Computed values

ordered Sr0.5Ca0.5SO4 (P-3m1), point defect Cl_O (1-fold site), site fraction 1/24
functional: r2SCAN+D3(BJ)-ATM
ΔE_sub: 3.00 eV

SnMn2F6 (P-31m)
functional: HSE06
largest local magnetic moment (spin contribution): 4.471 μ_B

Ti4C2SSe (P-6m2), (11-20) surface, 8.0 Å film
functional: HSE06
D(E) averaged from about 0.2 eV below to about 0.2 eV above EF: 0.310 states/eV per atom

GaRh3Sc2 (P-3m1)
functional: TM
D(E) averaged from about 0.4 eV below to about 0.4 eV above EF: 0.287 states/eV per atom